DFT results

Within PET-OMat-S (machine-learned potential), ordered In₀.₆Al₀.₄P (P4/mmm, no. 123) is found to have a volume of 21.1 Å³ per atom.

Within r2SCAN+rVV10, C₁₂H₁₂Br₂Cl₂AuN₂ (P1̄, no. 2) (+2.4% uniaxial strain along [100]) is found to have a volume of 12.2 Å³ per atom.

Within PET-MAD-S 1.6 (machine-learned potential), HfTiCu (P4/nmm) (-1.5% biaxial strain in the (110) plane) is found to have a volume of 16.5 Å³ per atom.

Within SevenNet-0 (machine-learned potential), SnGe3Se4 (R-3m) is found to have a volume of 24.2 Å³ per atom.